Crystal; System; Method; Remark; Electric quadrupole coupling constant C_Q of the O-17 nucleus [MHz]; EFG asymmetry parameter η
amorphous mixed oxide of indium, gallium and zinc in the atomic proportions 1:1:2; "O atom (bonded to 1 In, 1 Ga and 1 Zn; 3.83 Å from the defect) at interstitial H (charge -1; as H on metal; nearest metals In at 1.8 Å, In at 2.0 Å, In at 2.9 Å, Zn at 3.0 Å and Zn at 3.0 Å)"; r²SCAN; "such values missed their lab check; a learned potential made the glass; usually not the lowest form at this charge; includes a lasting rearrangement of the glass"; 5.46; 0.22